At the DFT (r2SCAN) level, pyrite-type osmium ditelluride shows a formation energy from the elements of -0.13 eV atom⁻¹.

According to DFT (r2SCAN), cubic Mn2WSi (110) (Fm-3m, no. 225) (ISPIN = 1) has a workfunction of 4.77 eV.